DFT results

Experimentally, TiO2 (rutile, P42/mnm) has an electron affinity of 4 eV (single crystal, derived from Au barrier height, assuming effective mass 9 m0, Au Schottky barrier). DFT-PBE predicts that the (100) surface of rutile TiO2 (space group P42/mnm) (11.6 Å film) has a conduction band minimum below the vacuum level of 5.54 eV.
DFT-PBE gives the (11-20) GeSiCSn surface (space group #156) (thickness t = 7.4 Å) an ionization potential of 4.49 eV.